1. V8CrFe3 in C2/m: DFT-PBEsol average nearest-neighbor distance at the 8-coordinate Fe site 2.473 angstrom
2. Fe2MoTe6 in C2/m: r²SCAN+rVV10 average nearest-neighbor distance at the 8-coordinate Fe site 2.736 angstrom